Calculations on HfVO$_4$ (space group Pc) (spins alternating (001) planes) with RPBE (remark: doubtful: it includes the strain energy of another functional's geometry) yield an energy relative to the ferromagnetically initialized configuration of 39.01 meV per V atom. With r2SCAN+rVV10, we obtain for VNbO$_4$ (space group Pmma) (spins alternating (010) planes) (remark: doubtful: it includes the strain energy of another functional's geometry) an energy relative to the ferromagnetically initialized configuration of 222.5 meV per V atom.